| Compound | Symmetry | Method | Plasma frequency [eV] | Rms Fermi velocity [×10⁵ m/s] | Resistivity times mean free path [×10⁻¹⁶ Ω m²] | Lowest plasma frequency [eV] | Highest plasma frequency [eV] | Resistivity times mean free path along best axis [×10⁻¹⁶ Ω m²] |
|---|---|---|---|---|---|---|---|---|
| orthorhombic VMn2B4 | Immm, #71 | r²SCAN | 3.95 | 4.40 | 14.5 | 3.48 | 4.18 | 12.3 |